Simulation summary

Formula & Space group & System & Functional & Cell length a [Å] & Cell length b [Å] & Unit-cell edge length c [Å] & ρ_calc [g cm⁻³] & Mean nearest-neighbour distance [Å] & Minimum distance from Co to its nearest neighbors [Å] \\
\hline
Mn₃Co₅ & Pmm2 & (001) biaxial strain, ε = +1.5% & DFT (PBEsol) & 2.456 & 7.884 & 4.212 & 9.355 & 2.400 & 2.388 \\